Relaxed structures from a DFT study of SiH2(NHtBu)2 adsorbed on a free monolayer of WS2

They can include metastable forms and reference structures, such as a clean host or a free molecule. Learned potentials proposed many of the starting structures, and made any amorphous part.

A slab (C8H22N2S32SiW16), relaxed in r2SCAN+rVV10 with the first atom held:
81
Lattice="12.6823 0 0 -6.3411 10.9832 0 0 0 27" pbc="T T F"
S 1.585 0.915 5
S 4.757 0.915 5.001
S 7.926 0.915 5.004
S 11.096 0.914 5.004
S -0.001 3.66 5.002
S 3.171 3.663 5
S 6.343 3.661 5.004
S 9.51 3.66 5.005
S -1.586 6.406 5.004
S 1.586 6.409 5.003
S 4.757 6.408 5.005
S 7.927 6.406 5.007
S -3.171 9.15 5.003
S 0.002 9.152 5.002
S 3.171 9.152 5.005
S 6.34 9.151 5.005
W 0 1.83 6.564
W 3.169 1.831 6.561
W 6.343 1.831 6.567
W 9.511 1.83 6.568
W -1.586 4.575 6.565
W 1.585 4.577 6.563
W 4.757 4.576 6.564
W 7.926 4.576 6.568
W -3.17 7.321 6.568
W 0 7.322 6.566
W 3.171 7.322 6.568
W 6.341 7.322 6.569
W -4.756 10.068 6.563
W -1.585 10.066 6.562
W 1.585 10.069 6.566
W 4.756 10.068 6.568
S 1.585 0.914 8.126
S 4.753 0.914 8.12
S 7.926 0.914 8.132
S 11.098 0.916 8.129
S 0.001 3.66 8.127
S 3.17 3.663 8.121
S 6.34 3.661 8.131
S 9.512 3.66 8.13
S -1.584 6.403 8.128
S 1.584 6.405 8.13
S 4.755 6.405 8.131
S 7.927 6.406 8.132
S -3.172 9.155 8.127
S 0.001 9.153 8.127
S 3.17 9.153 8.13
S 6.342 9.154 8.13
H 3.389 1.85 10.498
H -1.471 10.484 10.52
H 6.102 1.758 10.649
H -1.774 8.102 10.591
H 4.713 4.007 10.904
H 1.924 2.717 10.957
C 2.755 2.124 11.346
H -0.173 8.072 11.344
H 3.217 4.837 11.366
C -1.244 8.133 11.547
N -1.143 10.562 11.474
H -3.634 9.512 11.6
C 4.046 4.228 11.741
H 2.357 1.206 11.782
Si 5.737 1.133 11.95
H -1.547 7.256 12.123
C -1.579 9.423 12.296
C 3.538 2.928 12.38
H 4.603 4.821 12.471
C -3.091 9.486 12.549
H 6.927 1.038 12.83
N 4.664 2.118 12.871
H -3.432 8.615 13.113
H -3.339 10.387 13.113
H 1.777 3.862 13.239
H 0.244 9.407 13.47
C 2.628 3.259 13.562
C -0.835 9.452 13.628
H 5.077 2.524 13.7
H 2.256 2.343 14.023
H -1.134 8.598 14.239
H -1.065 10.361 14.188
H 3.175 3.828 14.319

A slab (C8H22N2S32SiW16), relaxed in r2SCAN+rVV10 with the first atom held:
81
Lattice="12.6823 0 0 -6.3411 10.9832 0 0 0 27" pbc="T T F"
S 1.585 0.915 5
S 4.756 0.913 5
S 7.925 0.913 5.003
S 11.095 0.913 5.002
S -0.004 3.66 5.001
S 3.169 3.661 4.999
S 6.34 3.659 5.003
S 9.51 3.66 5.003
S -1.587 6.405 5.004
S 1.583 6.408 5.003
S 4.753 6.405 5.002
S 7.925 6.404 5.002
S -3.172 9.149 5
S -0.001 9.15 5.003
S 3.169 9.151 5.004
S 6.339 9.15 5
W -0.003 1.831 6.562
W 3.171 1.831 6.561
W 6.34 1.828 6.564
W 9.51 1.829 6.564
W -1.588 4.575 6.566
W 1.582 4.576 6.562
W 4.754 4.574 6.564
W 7.925 4.574 6.565
W -3.173 7.321 6.564
W -0.002 7.321 6.566
W 3.169 7.32 6.566
W 6.34 7.319 6.563
W -4.757 10.065 6.561
W -1.588 10.064 6.564
W 1.584 10.066 6.566
W 4.755 10.066 6.565
S 1.585 0.916 8.12
S 4.755 0.911 8.121
S 7.926 0.914 8.128
S 11.095 0.915 8.126
S -0.001 3.66 8.127
S 3.165 3.662 8.123
S 6.339 3.659 8.128
S 9.509 3.659 8.129
S -1.588 6.406 8.128
S 1.583 6.404 8.128
S 4.755 6.404 8.128
S 7.924 6.405 8.128
S 6.342 9.148 8.123
S -3.174 9.151 8.127
S -0.003 9.152 8.13
S 3.17 9.152 8.129
H 3.98 2.051 10.6
H -4.284 10.963 10.581
H 5.995 10.712 10.658
H 6.323 1.021 10.833
H -1.865 10.227 10.801
H 4.74 3.605 10.945
H 7.008 2.599 11.249
H 0.636 2.004 11.273
C 4.262 2.736 11.403
N -4.157 10.811 11.573
C 6.524 1.708 11.658
H 6.319 9.304 11.68
C 6.134 10.38 11.691
H 3.349 3.06 11.903
Si -2.545 10.565 12.087
H 5.204 10.574 12.231
C 0.966 0.138 12.333
H 7.222 1.219 12.341
C 0.689 1.645 12.305
C 5.22 2.065 12.385
H -0.259 1.881 12.797
H 1.488 2.185 12.815
N 4.584 0.858 12.937
H -2.438 9.438 13.049
H 5.984 3.938 13.168
C 5.518 3.022 13.536
H 5.041 0.559 13.789
H -5.022 9.581 13.819
C -5.201 10.657 13.775
H 4.598 3.284 14.061
H 1.981 0.185 14.252
H 6.205 2.561 14.252
H -6.1 10.881 14.35

A slab (C8H22N2S32SiW16), relaxed in r2SCAN+rVV10 with the first atom held:
81
Lattice="12.6823 0 0 -6.3411 10.9832 0 0 0 27" pbc="T T F"
S 1.585 0.915 5
S 4.753 0.914 5.011
S 7.92 0.915 5.011
S 11.088 0.913 5.003
S -0.004 3.664 5.003
S 3.168 3.661 5.009
S 6.336 3.66 5.013
S 9.505 3.661 5.009
S -1.59 6.408 5.01
S 1.581 6.408 5.01
S 4.75 6.404 5.01
S 7.924 6.405 5.01
S -3.171 9.15 5.009
S -0.005 9.153 5.012
S 3.164 9.152 5.009
S 6.335 9.15 5.003
W -0.005 1.828 6.559
W 3.166 1.83 6.57
W 6.336 1.83 6.575
W 9.507 1.83 6.57
W -1.59 4.576 6.569
W 1.583 4.576 6.569
W 4.751 4.575 6.575
W 7.922 4.575 6.574
W -3.175 7.321 6.573
W -0.004 7.322 6.573
W 3.167 7.322 6.572
W 6.337 7.32 6.568
W -4.76 10.068 6.563
W -1.59 10.069 6.574
W 1.581 10.068 6.574
W 4.751 10.068 6.569
S 1.575 0.915 8.122
S 4.748 0.916 8.137
S 7.923 0.915 8.137
S 11.096 0.917 8.13
S -0.002 3.655 8.121
S 3.164 3.658 8.137
S 6.336 3.661 8.137
S 9.508 3.659 8.135
S -1.589 6.405 8.136
S 1.582 6.406 8.134
S 4.753 6.408 8.136
S 7.921 6.407 8.136
S -3.179 9.154 8.135
S -0.005 9.152 8.137
S 3.167 9.152 8.134
S 6.34 9.152 8.122
H 4.977 9.859 10.466
H -1.208 4.264 10.612
H 1.315 4.581 10.604
H -4.816 10.072 10.668
H 2.755 1.361 10.827
H -0.251 2.144 10.773
H 6.716 8.035 10.842
N -5.254 10.556 11.437
C 5 10.076 11.535
N 0.298 2.264 11.615
H 11.104 0.149 11.677
C -1.18 4.188 11.702
C 1.3 4.532 11.695
Si 1.613 1.165 11.77
C 6.707 8.283 11.908
H -2 3.543 12.024
H 2.266 4.143 12.028
H 4.227 9.476 12.022
H -1.343 5.187 12.111
H 1.19 5.548 12.085
C 6.387 9.763 12.113
C 0.16 3.623 12.172
H 7.687 8.041 12.325
H 5.957 7.654 12.39
H 2.148 1.365 13.141
C 6.392 10.09 13.605
C 0.16 3.554 13.7
H 12.518 0.166 13.77
H -0.652 2.915 14.048
H -5.319 9.863 14.048
H 1.1 3.152 14.079
H 0.025 4.552 14.123
H 5.625 9.51 14.122

A slab (C8H22N2S32SiW16), relaxed in r2SCAN+rVV10 with the first atom held:
81
Lattice="12.6823 0 0 -6.3411 10.9832 0 0 0 27" pbc="T T F"
S 1.585 0.915 5
S 4.754 0.915 5.006
S 7.923 0.915 5.006
S 11.093 0.914 5.002
S -0.001 3.662 5
S 3.17 3.66 5.002
S 6.34 3.66 5.004
S 9.509 3.661 5.002
S -1.587 6.408 5.002
S 1.584 6.408 5.002
S 4.754 6.408 5.003
S 7.924 6.407 5.004
S -3.171 9.153 5.004
S -0.002 9.154 5.007
S 3.167 9.153 5.005
S 6.338 9.151 5.002
W 0 1.829 6.56
W 3.167 1.831 6.567
W 6.339 1.831 6.569
W 9.508 1.832 6.566
W -1.588 4.577 6.562
W 1.585 4.577 6.564
W 4.755 4.577 6.564
W 7.925 4.577 6.566
W -3.172 7.322 6.565
W -0.002 7.322 6.566
W 3.169 7.322 6.566
W 6.339 7.322 6.566
W -4.758 10.067 6.563
W -1.588 10.068 6.569
W 1.584 10.068 6.569
W 4.754 10.065 6.565
S 1.582 0.911 8.126
S 4.752 0.916 8.132
S 7.925 0.916 8.132
S 11.096 0.914 8.121
S -0.002 3.66 8.12
S 3.172 3.664 8.125
S 6.339 3.663 8.129
S 9.511 3.664 8.128
S -1.588 6.405 8.128
S 1.583 6.408 8.126
S 4.754 6.406 8.13
S 7.925 6.407 8.128
S -3.175 9.152 8.129
S -0.002 9.151 8.131
S 3.17 9.151 8.131
S 6.34 9.153 8.129
H -0.507 2.005 10.449
H 9.753 1.845 10.639
H 1.903 2.671 10.591
H 0.207 4.948 10.611
H 2.748 5.141 10.812
H 4.777 10.728 11.017
H 0.049 6.612 11.18
H 2.567 6.819 11.35
N -0.377 2.143 11.442
C 0.117 5.571 11.504
C 9.882 2.101 11.694
C 2.604 5.779 11.687
H 9.858 3.189 11.784
Si 1.216 2.562 11.909
H -0.809 5.294 12.011
C 11.226 0.024 12.069
C 11.209 1.55 12.219
H 9.037 1.682 12.245
H 3.473 5.66 12.339
C 1.318 5.384 12.428
H 5.831 10.6 12.432
H 4.068 10.543 12.628
H 1.887 1.532 12.751
N 1.382 3.981 12.865
H 1.102 7.318 13.389
C 11.371 1.927 13.69
H 1.984 3.869 13.67
C 1.15 6.263 13.666
H -1.309 3.01 13.814
H -0.375 1.536 14.096
H 0.234 5.999 14.198
H 10.551 1.505 14.274
H 1.994 6.133 14.348
